[PET-OMat-S (machine-learned potential)] orthorhombic La₂S₂Te (space group Immm, #71): average volume per atom = 36.2 Å^3/atom